* WS2(0001) [P63/mmc] with a CuTe(001) [Pmmn] overlayer: r2SCAN+rVV10 with HSE06 band edges (remark: this method failed a lab check: a barrier's change between two metals on one substrate) electron barrier 0.966 eV, hole barrier 0.538 eV